DFT results

(100) Tm2GeO5 surface [P2_1/c, monoclinic] by the study of adsorption in HSE06 (starting from r2SCAN's structures) => adsorption energy of OH by HSE06 2.25 eV
Cr3Mo2O12 [Pbcn], (100) surface, slab: large by the study of adsorption in HSE06 (starting from r2SCAN's structures) => adsorption energy of OH by HSE06 2.34 eV
Gd2GeO5 [P21/c], (100) surface by the study of adsorption in HSE06 (starting from r2SCAN's structures) => adsorption energy of OH by HSE06 2.25 eV
(0001) La6WO12 surface [R-3, rhombohedral], slab: large by the study of adsorption in HSE06 (starting from r2SCAN's structures) => adsorption energy of OH by HSE06 1.36 eV
(100) MnGaO3 surface [C2/m, monoclinic], slab: large by the study of adsorption in HSE06 (starting from r2SCAN's structures) => adsorption energy of OH by HSE06 1.64 eV
(110) Li2Te2O5 surface [Pbcn, orthorhombic], slab: large by the study of adsorption in HSE06 (starting from r2SCAN's structures) => adsorption energy of OH by HSE06 1.95 eV
(11-2) La2MgMnO6 surface [P2_1/c, monoclinic], slab: large by the study of adsorption in HSE06 (starting from r2SCAN's structures) => adsorption energy of OH by HSE06 1.21 eV
(130) CaFe2O4 surface [Cmcm, orthorhombic] by the study of adsorption in HSE06 (starting from r2SCAN's structures) => adsorption energy of OH by HSE06 1.42 eV